{"formula": "Ti₅Ru₆Al (001)", "sg": "No. 71", "case": "film thickness 19.3 Å", "xc": "hybrid DFT (HSE06)", "WF [eV]": 4.50}